PET-OMat-S+D3(BJ) (machine-learned potential) predicts that CaAlSnH [No. 156] has a shear modulus (Hill average) of 28.39 GPa, a Young's modulus (Hill average) of 70.67 GPa, an elastic constant C11 of 108.5 GPa, an elastic constant C12 of 38.62 GPa, an elastic constant C13 of 28.93 GPa and an elastic constant C33 of 46.44 GPa. SevenNet-l3i5 (machine-learned potential) gives InAsS₃Se [No. 1] a shear modulus (Hill average) of 7.76 GPa, a Young's modulus (Hill average) of 19.22 GPa, a Poisson's ratio (Hill average) of 0.238, a longitudinal speed of sound in a polycrystal of 2.539 km/s, a transverse speed of sound in a polycrystal of 1.489 km/s and an elastic Debye temperature of 160.3 K. PET-OMAD-S (machine-learned potential) predicts that RhPt₂ [No. 164] has a shear modulus (Hill average) of 95.00 GPa, a Young's modulus (Hill average) of 254.9 GPa, an elastic constant C11 of 410.8 GPa, an elastic constant C12 of 210.4 GPa, an elastic constant C13 of 186.1 GPa and an elastic constant C33 of 423.4 GPa. PET-OMat-S (machine-learned potential) gives HfTaCSb [No. 187] a shear modulus (Hill average) of 74.76 GPa, a Young's modulus (Hill average) of 193.6 GPa, an elastic constant C11 of 233.4 GPa, an elastic constant C12 of 102.4 GPa, an elastic constant C13 of 123.4 GPa and an elastic constant C33 of 253.3 GPa. PET-OMAD-S (machine-learned potential) gives TaWAs₂ [No. 44] a shear modulus (Hill average) of 86.25 GPa, a Young's modulus (Hill average) of 225.5 GPa, a Poisson's ratio (Hill average) of 0.307, a longitudinal speed of sound in a polycrystal of 4.887 km/s, a transverse speed of sound in a polycrystal of 2.578 km/s and an elastic Debye temperature of 337.3 K. r²SCAN predicts that CrVO4-type indium phosphate has a shear modulus (Hill average) of 58.13 GPa, a Young's modulus (Hill average) of 146.4 GPa, a Poisson's ratio (Hill average) of 0.260, a longitudinal speed of sound in a polycrystal of 6.125 km/s and a transverse speed of sound in a polycrystal of 3.489 km/s. MACE-MPA-0 (machine-learned potential) predicts that NaLi₂Ac₃Sb₃H₃ [No. 146] has a shear modulus (Hill average) of 37.26 GPa, a Young's modulus (Hill average) of 93.28 GPa, a highest zone-centre vibration of the computed cell of 781.6 cm⁻¹, an energy of mixing from LiAcSbH and NaAcSbH in the P3m1 structure of -1.688 meV/atom, a Poisson's ratio (Hill average) of 0.252 and a longitudinal speed of sound in a polycrystal of 4.031 km/s. r²SCAN predicts that lanthanum yttrium oxide [No. 148] has a shear modulus (Hill average) of 49.32 GPa, a Young's modulus (Hill average) of 130.9 GPa, an elastic constant C11 of 231.6 GPa, an elastic constant C12 of 124.6 GPa and an elastic constant C13 of 84.38 GPa. PET-OMat-S (machine-learned potential) gives TiMoPtNi [Pmmm] a shear modulus (Hill average) of 84.99 GPa, a Young's modulus (Hill average) of 222.8 GPa, a Poisson's ratio (Hill average) of 0.311, a longitudinal speed of sound in a polycrystal of 5.178 km/s, a transverse speed of sound in a polycrystal of 2.712 km/s and an elastic Debye temperature of 372.2 K. MACE-MPA-0 (machine-learned potential) gives Mg3BN3 [P4/mmm] a shear modulus (Hill average) of 50.19 GPa, a Young's modulus (Hill average) of 127.3 GPa, an elastic constant C11 of 225.4 GPa, an elastic constant C12 of -4.15 GPa, an elastic constant C13 of 47.07 GPa and an elastic constant C33 of 195.4 GPa. PET-OMAD-S (machine-learned potential) predicts that SrSc₃Zn₂ [No. 123] has a shear modulus (Hill average) of 26.75 GPa, a Young's modulus (Hill average) of 66.89 GPa, an elastic constant C11 of 74.99 GPa, an elastic constant C12 of 26.95 GPa, an elastic constant C13 of 32.26 GPa and an elastic constant C33 of 69.27 GPa. MACE-MPA-0 (machine-learned potential) gives BaSnPbO₃ [No. 9] a shear modulus (Hill average) of 15.38 GPa, a Young's modulus (Hill average) of 39.30 GPa, a highest zone-centre vibration of the computed cell of 510.1 cm⁻¹, an energy of mixing from BaSn2O3 and BaPb2O3 in the C2/c structure of -17.31 meV/atom, a Poisson's ratio (Hill average) of 0.277 and a longitudinal speed of sound in a polycrystal of 2.829 km/s. LDA predicts that HgSnSe [No. 156] has a shear modulus (Hill average) of 16.66 GPa, a Young's modulus (Hill average) of 43.90 GPa, an elastic constant C11 of 65.25 GPa, an elastic constant C12 of 16.95 GPa, an elastic constant C13 of 35.29 GPa and an elastic constant C33 of 56.04 GPa. GGA-PBEsol predicts that SrZnPtO₄ [No. 10] has a shear modulus (Hill average) of 47.36 GPa, a Young's modulus (Hill average) of 124.4 GPa, a highest zone-centre vibration of the computed cell of 547.4 cm⁻¹, an energy of mixing from Zn2PtO4 and Sr2PtO4 in the Cmmm structure of -35.36 meV/atom, a Poisson's ratio (Hill average) of 0.313 and a longitudinal speed of sound in a polycrystal of 4.935 km/s. LDA gives Cd₂HgS₂Te [No. 44] a shear modulus (Hill average) of 16.52 GPa, a Young's modulus (Hill average) of 45.21 GPa, a Poisson's ratio (Hill average) of 0.368, a longitudinal speed of sound in a polycrystal of 3.554 km/s, a transverse speed of sound in a polycrystal of 1.624 km/s and an elastic Debye temperature of 181.1 K. PET-MAD-S 1.6 (machine-learned potential) gives MgCd₂WN₄ [No. 121] a shear modulus (Hill average) of 47.59 GPa, a Young's modulus (Hill average) of 126.1 GPa, an elastic constant C11 of 159.9 GPa, an elastic constant C12 of 94.86 GPa, an elastic constant C13 of 100.8 GPa and an elastic constant C33 of 171.8 GPa. Stillinger-Weber (force field) gives CdZn₆Se₇ [No. 160] a shear modulus (Hill average) of 28.44 GPa, a Young's modulus (Hill average) of 74.09 GPa, an elastic constant C11 of 108.4 GPa, an elastic constant C12 of 45.29 GPa, an elastic constant C13 of 39.36 GPa and an elastic constant C33 of 99.21 GPa. PET-OMAD-S (machine-learned potential) gives NbWMo₂ [No. 123] a shear modulus (Hill average) of 90.21 GPa, a Young's modulus (Hill average) of 240.9 GPa, an elastic constant C11 of 357.4 GPa, an elastic constant C12 of 209.5 GPa, an elastic constant C13 of 163.7 GPa and an elastic constant C33 of 403.2 GPa. GGA-PBEsol predicts that Ag₂CdGeSeTe₃ [No. 8] has a shear modulus (Hill average) of 14.36 GPa, a Young's modulus (Hill average) of 39.08 GPa, a Poisson's ratio (Hill average) of 0.361, a longitudinal speed of sound in a polycrystal of 3.309 km/s, a transverse speed of sound in a polycrystal of 1.544 km/s and an elastic Debye temperature of 167.1 K. PET-MAD-S 1.6 (machine-learned potential) predicts that TaMoRuPt [Pmmm] has a shear modulus (Hill average) of 122.8 GPa, a Young's modulus (Hill average) of 316.9 GPa, a Poisson's ratio (Hill average) of 0.290, a longitudinal speed of sound in a polycrystal of 5.175 km/s, a transverse speed of sound in a polycrystal of 2.813 km/s and an elastic Debye temperature of 376.1 K. PET-OMat-S (machine-learned potential) gives Mn₂GaC MAX phase [No. 194] a shear modulus (Hill average) of 90.14 GPa, a Young's modulus (Hill average) of 226.8 GPa, an elastic constant C11 of 268.0 GPa, an elastic constant C12 of 91.72 GPa, an elastic constant C13 of 104.2 GPa and an elastic constant C33 of 268.0 GPa. PET-OMat-S (machine-learned potential) predicts that Sc₆CoNi₃Zn₂ [No. 107] has a shear modulus (Hill average) of 39.93 GPa, a Young's modulus (Hill average) of 104.7 GPa, a highest zone-centre vibration of the computed cell of 259.4 cm⁻¹, an energy of mixing from Sc3Co2Zn and Sc3Ni2Zn in the P4/mmm structure of 4.185 meV/atom, a Poisson's ratio (Hill average) of 0.311 and a longitudinal speed of sound in a polycrystal of 5.255 km/s. HSE06+D3(BJ) predicts that VReS3Te [P3m1] has a shear modulus (Hill average) of 56.99 GPa, a Young's modulus (Hill average) of 137.5 GPa, an elastic constant C11 of 220.1 GPa, an elastic constant C12 of 36.56 GPa, an elastic constant C13 of 30.05 GPa and an elastic constant C33 of 108.4 GPa. MACE-MPA-0 (machine-learned potential) predicts that YScSn [No. 129] has a shear modulus (Hill average) of 36.62 GPa, a Young's modulus (Hill average) of 90.97 GPa, an elastic constant C11 of 97.07 GPa, an elastic constant C12 of 45.56 GPa, an elastic constant C13 of 33.74 GPa and an elastic constant C33 of 109.0 GPa.